{"compound": "baddeleyite-type hafnium oxide", "system": "vacancy–Si defect pair (Vac_Hf–Si_Hf), charge -4, C1 symmetry, local vibrational mode: the 3rd highest of 3, mainly a stretch of O-Si", "method": "DFT (r2SCAN)", "remark": "its lab check passed, but had no case like this; may lie within the host's longitudinal optical band", "harmonic wavenumber [cm-1]": 862, "harmonic wavenumber (³⁰Si in place of ²⁸Si at the defect's Si) [cm-1]": 856, "harmonic wavenumber (¹⁸O in place of ¹⁶O at an O 1.66 Å from the defect's Si) [cm-1]": 834}
{"compound": "α-quartz silica", "space_group": "P3₂21", "system": "Be substitutional on Si, spin state with total moment 1 μB for defect charge -1 and 0 μB for defect charge -2", "method": "DFT (r2SCAN)", "remark": "such values missed their lab check", "emission width at 0 K (electron capture at charge -1) [eV]": 0.58, "emission width at 0 K (hole capture at charge -2) [eV]": 0.56}
{"compound": "a free-standing (100) film of 6 cation layers cut from antipolar orthorhombic (Pbca) Hf0.5Zr0.5O2", "system": "indexed on a 10.0 × 5.2 × 5.1 Å cell, Hf and Zr in alternate planes, bare", "method": "r²SCAN+rVV10", "remark": "not checked against measurements", "mean cation Bader charge in cation layer 1 (counted from the surface, mean of both faces) [e]": 2.58, "mean cation Bader charge in cation layer 2 (counted from the surface, mean of both faces) [e]": 2.66, "mean cation Bader charge in cation layer 3 (counted from the surface, mean of both faces) [e]": 2.67}
{"compound": "CHC on Rh(211)", "system": "slab area 1.07 × 10⁻¹⁴ cm² per cell", "method": "rev-vdW-DF2", "mean formation energy per adsorbate (7.5 per nm², against CH4(g) and H2(g)) [eV]": 2.34}
{"compound": "heavily doped Ge (Fd-3m) with Bi substituting for 1.56% of the host atoms (6.8×10²⁰ cm⁻³)", "system": "periodic charge-neutral doping, pristine r2SCAN lattice constants, SOC not included, using the L-valley conduction band edge", "method": "HSE06 on r²SCAN geometries", "remark": "not checked against measurements; the band edge that is followed isn't the host's outermost in this method", "theoretical band gap of the undoped host [eV]": 0.734}
{"compound": "amorphous In-Zn oxide (In:Zn = 1:1)", "system": "O atom (neighbours Zn at 1.94 Å (which has 4 O), In at 2.09 Å (5 O), In at 2.24 Å (6 O), Zn at 2.27 Å (4 O); 1.68 Å from the defect) at an O vacancy (charge +2; the missing O was bonded to 1 In and 3 Zn; nearest metals Zn at 1.9 Å, In at 2.1 Å, Zn at 2.2 Å, Zn at 3.1 Å and Zn at 3.2 Å)", "method": "HSE06 ΔSCF on r²SCAN geometries", "remark": "not checked against measurements; a learned potential made the glass; without the cell's charged background, about 0.2 eV higher per unit of positive charge", "core-level O 1s binding-energy shift (relative to its element's mean in the defect-free film) [eV]": 0.72}
{"compound": "N on O's site in amorphous InGaZnO4", "system": "at an O site originally bonded to Ga at 1.89 Å, Zn at 1.95 Å, In at 2.12 Å, Fermi level at the conduction band minimum, against ½N2 and ½O2", "method": "DFT (r2SCAN)", "remark": "a learned potential made the glass; not checked against measurements, and a related check on crystals missed; one site in one model", "formation energy (charge -1) [eV]": 4.10}
{"compound": "non-crystalline In-Zn oxide of metal composition In:Zn = 1:2", "system": "Zn atom (bonded to 4 O; 3.68 Å from the defect) at interstitial H (charge -1; as a hydroxyl; nearest metals Zn at 2.5 Å, Zn at 2.5 Å, In at 2.5 Å, Zn at 2.6 Å and Zn at 2.8 Å)", "method": "HSE06 on r²SCAN geometries", "remark": "such values missed their lab check; a learned potential made the glass; metals trap two of the electrons, and in HSE06 such forms are almost never as stable as charge +1", "quadrupole coupling C_Q of ⁶⁷Zn [MHz]": -23.7}
{"compound": "dissociative electron capture by gaseous WH₂Cl to give WH₂ + Cl⁻", "method": "B2GP-PLYP-D3(BJ)//ωB97X-D3(BJ)", "remark": "not checked against measurements", "thermochemical threshold energy at 0 K [eV]": 1.02}
{"compound": "gaseous Hf(NH2)2", "system": "name: diamidohafnium", "method": "r²SCAN-D4//ωB97X-D3(BJ)", "remark": "not checked against measurements; the spin-orbit correction may lower a closed shell slightly too much", "vertical ionization energy [eV]": 6.26, "adiabatic ionization energy [eV]": 5.88}
{"compound": "antipolar orthorhombic (Pbca) ZrO2 with Si on 12.5% of the cation sites, with the dopants clustered on neighbouring sites", "system": "fully relaxed Zr₂₈Si₄O₆₄ supercell", "method": "r²SCAN+rVV10", "remark": "not checked against measurements", "shortest edge of the pseudocubic cell [Å]": 5.001, "middle edge of the pseudocubic cell [Å]": 5.047, "longest edge of the pseudocubic cell [Å]": 5.211}
{"compound": "gas-phase reaction Co(EtCp)2 → Co(EtCp) + EtCp", "method": "ωB97M(2)//PBE0-D3(BJ)", "remark": "not checked against measurements; far from the other functionals; a ground state's spin is unsure", "bond dissociation enthalpy at 298 K [kJ/mol]": 467.6}